Calculated properties

| formula | space group | case | functional | remark | result |
|---|---|---|---|---|---|
| CaSi (calcium monosilicide) | Cmcm, No. 63 | no deviation from stoichiometry | r2SCAN + transition-state theory with r2SCAN vibrations | this method missed its lab check on diffusion in compounds; uses lower magnetic states in which it wasn't relaxed; a lower path may exist | activation energy for net-transport (not tracer) diffusion of Ca along the b axis at 300 °C 2.66 eV; lg D of Ca parallel to b at 100 °C, mass-transport diffusivity rather than tracer diffusivity, D in cm² s⁻¹ -36.6; lg D of Ca parallel to b at 300 °C, mass-transport diffusivity rather than tracer diffusivity, D in cm² s⁻¹ -24.0; lg D of Ca parallel to b at 400 °C, mass-transport diffusivity rather than tracer diffusivity, D in cm² s⁻¹ -20.6; pre-exponential factor of the net-transport (non-tracer) diffusion coefficient of Ca along the b axis 0.2 cm²/s; activation volume for net-transport (non-tracer) diffusion of Ca along the b axis 1.35 atomic volumes |
| Al4Ca | I4/mmm | stoichiometric crystal | PBEsol + transition-state theory with r2SCAN vibrations | the same calculation in r2SCAN missed its lab check on diffusion in compounds; a lower path may exist | Arrhenius activation energy of the c-axis mass-transport diffusion coefficient of Ca (not the tracer coefficient) at 300 °C 4.32 eV; base-10 logarithm of the net-transport diffusion coefficient of calcium along [001], as distinct from its tracer value, in cm²/s at 100 °C -54.5; base-10 logarithm of the net-transport diffusion coefficient of calcium along [001], as distinct from its tracer value, in cm²/s at 300 °C -34.1; base-10 logarithm of the net-transport diffusion coefficient of calcium along [001], as distinct from its tracer value, in cm²/s at 400 °C -28.5 |